DFT results

## Ti<sub>2</sub>SrPbO<sub>6</sub> in P4mm, No. 99, with the lattice vectors of BaSrTi<sub>2</sub>O<sub>6</sub>
revPBE results
remark: doubtful
electron effective mass: 0.70 m0

## open-framework silicon (Si24), biaxial ε<sub>∥</sub> = +3%, (100) plane
r2SCAN+rVV10 results
electron effective mass: 0.28 m0
experimental value: unstrained Si (phase not stated): electron mass 0.19 m_e (smallest effective mass)

## wurtz-stannite SnCdLi<sub>2</sub>S<sub>4</sub>, (001) in-plane biaxial strain of +3.6%, no out-of-plane cell relaxation
DFT-LDA results
electron effective mass: 0.24 m0

## ordered W<sub>0.5</sub>Mo<sub>0.5</sub>SeTe in P3m1, No. 156
RPBE results
remark: doubtful: the k-points may have missed a band edge, or a crossing of bands
electron effective mass: 0.55 m0

## InAlO3 in R3c
DFT-LDA results
electron effective mass: 0.27 m0

## half-Heusler TaFeSb in F-43m, +3% uniaxial strain along [110]
LDA+SOC results
electron effective mass: 0.35 m0

## Ti<sub>2</sub>SnBa<sub>3</sub>O<sub>9</sub> in Amm2, No. 38
r2SCAN meta-GGA results
electron effective mass: 0.86 m0

## Mg2GeSiN4 in Pc, -1.6% uniaxial strain along [100]
DFT (PBEsol) results
electron effective mass: 0.30 m0

## Ga<sub>4</sub>InBN<sub>6</sub> in P3m1, No. 156
DFT-LDA results
electron effective mass: 0.20 m0

## ordered Na<sub>0.5</sub>Li<sub>0.5</sub>TaO<sub>3</sub> in R3, No. 146
DFT (PBEsol) results
remark: doubtful
electron effective mass: 0.84 m0

## magnesium selenide in P6<sub>3</sub>mc, No. 186, shear strain of +2.4% between the [11-20] and [1-100] directions
SCAN results
electron effective mass: 0.21 m0

## Cd3Zn2S3Se2 in Cm, +0.75% uniaxial strain along [001]
DFT (PBEsol) results
electron effective mass: 0.10 m0